According to AM05, MgPb₃S₃Se (R3m) (+3% biaxial strain parallel to (0001)) has an E_strained − E_unstrained of 11.00 meV per atom and a mean in-plane normal stress in the tension-positive convention of 2.407 GPa.